formula; symmetry; functional; result
Sn₃PtPd₄La₂; P4̄m2; r²SCAN; "principal EFG component Vzz at the La site 3.33 ×10²¹ V/m²; EFG asymmetry parameter η at the La site 0.67; absolute value of eQV_zz/h at the lanthanum nucleus 16.6 MHz; highest La NQR frequency 3.38 MHz"
Cu₂CoMn₃P₆O₂₄; P1; r2SCAN+U; on-site magnetic moment m_Co -3.03 μB
Na4LiReO6; C2/m; r²SCAN; "⟨q_Bader⟩(Na) 0.87 e; ⟨q_Bader⟩(Li) 0.91 e; ⟨q_Bader⟩(Re) 3.11 e; ⟨q_Bader⟩(O) -1.25 e"
Sn₂AlZr₆; P6̄2m; r²SCAN; theoretical band gap with SOC 0.00 eV